First-principles data

Ag₅V (P2/m); GGA-PBEsol; formation energy 0.22 eV/atom
GaIn₅N₄Sb₂ (Pmm2); GGA-PBEsol; volume per atom 19.6 A^3/atom
MnLiC₂O₆ (R3̄); PBEsol+DMFT; largest paramagnetic-state d-shell local moment at long times 3.900 Bohr magnetons; largest instantaneous d-shell moment m_inst 3.969 Bohr magnetons
ordered TlBr₀.₈I₀.₂ (C2/m), +3% biaxial strain in the (001) plane; evGW0@PBEsol; computed VBM–CBM gap 3.10 eV
ordered W₁.₅Mo₁.₅Ni (P4mm); EAM (force field); volume per atom 15.8 A^3/atom
Co₆Mo₇ (R3̄m), +4.5% uniaxial strain along [1-100], other dimensions held; GGA-PBEsol; DOS near EF (about ±0.4 eV) 1.104 states/eV per atom; strain energy 33.33 meV/atom; σ_uniaxial (tensile > 0) 17.80 GPa
Au₆PtAg (I4/mmm), on the lattice of MgPtAu6; MACE-MPA-0 (machine-learned potential); incompressibility 143 GPa
BiScTe₃ (P1̄); GGA-PBEsol; hole effective mass mh* harmonically averaged over directions 0.371 m₀